r2SCAN+D3(BJ)-ATM+SOC run on monoclinic Mg₂Zn₃S₄Se (Cm), (010) surface plane, 5.9 Å slab (remark: doubtful: it includes the strain energy of another functional's geometry) finished: surface energy = 0.69 J/m2
GGA-PBEsol run on tetragonal InGaAl₂N₄ (I4̄), mercury substitutional on aluminum (site 1 of 2), 1 of 8 replaced (remark: doubtful) finished: net spin moment of the cell = 0.332 μB, largest spin moment on one atom = 0.053 μB
r²SCAN run on monoclinic HgZn₂S₃ (Cm) finished: lattice constant a = 6.826 Å, lattice constant b = 11.79 Å, lattice constant c = 3.903 Å
HISS run on H₃OBr, neutral hydrogen-site vacancy in a sheet, 35 atoms/cell (remark: doubtful) finished: ionization potential = 8.38 eV
EAM (force field) run on hexagonal FeNi₇ (P6̄m2) finished: shear modulus (Hill average) = 65.72 GPa, Young's modulus (Hill average) = 172.1 GPa, elastic constant C11 = 280.1 GPa, elastic constant C12 = 140.2 GPa, elastic constant C13 = 71.37 GPa, elastic constant C33 = 246.1 GPa
r²SCAN run on monoclinic Ti₂Ag (P2/m) finished: density of states within about 0.4 eV of the Fermi level = 0.953 states/eV per atom, spin polarisation near the Fermi level = 19.59 %, largest spin moment on one atom = 0.975 μB
BLYP run on cubic WRh₇ (Fm3̄m), neutral boron at an interstitial site, 32 atoms/cell finished: density of states within about 0.4 eV of the Fermi level = 1.088 states/eV per atom
r2SCAN+D3(BJ) run on tetragonal Ti₅Ru₄Al (P4/mmm), neutral aluminum-site vacancy, 40-atom cell, chemical potentials of the pure elements (remark: doubtful: it includes the strain energy of another functional's geometry) finished: formation energy = 2.10 eV
HSE run on trigonal In₂Ga₄PAs₅ (P3m1), lead substitutional on indium (next to 1 As and 3 P), 1 of 8 replaced (remark: doubtful) finished: net spin moment of the cell = 0.000 μB, largest spin moment on one atom = 0.000 μB
r²SCAN run on cubic VCrFe₂ (F4̄3m) (remark: doubtful) finished: bulk modulus = 163 GPa
r²SCAN run on tetragonal CaLa₂O₂ (I4/mmm), (101) surface plane, 12.0 Å slab finished: surface energy = 0.62 J/m2
vdW-DF3-opt1 run on tetragonal CaNi₄AsP₂ (P4/mmm), neutral arsenic on the phosphorus site, 32 atoms/cell finished: density of states within about 0.4 eV of the Fermi level = 0.624 states/eV per atom
r2SCAN+rVV10 run on rhombohedral Fe₄Co₃ (R3̄m), (101̄1) surface plane, 10.1 Å slab finished: magnetic moment = 2.46 μB/atom
HSE run on Ga5AlAs5Sb (Pm) finished: calculated widest gap near the Fermi level = 0.991 eV, calculated gap between filled and empty levels = 0.991 eV
HSE12s run on monoclinic Fe₅Pt₄Pd (P2/m), (110) surface plane, 6.9 Å slab finished: work function = 4.50 eV
LAK run on YSc2AlN4 (C2/m), neutral Sc vacancy, 32-atom cell, from the pure elements (remark: doubtful: it includes the strain energy of another functional's geometry) finished: formation energy = 8.75 eV